Simulation summary

Crystal & Space group & Method & Remark & Energy of the lowest-lying direct excitonic state at the G₀W₀+BSE level [eV] & Calculated excitonic binding energy entering the optical bandgap [eV] \\
\hline
KErTe2 & R-3m & G0W0 with the Bethe-Salpeter equation (from r2SCAN) & 4f levels left out & 3.44 & 0.39 \\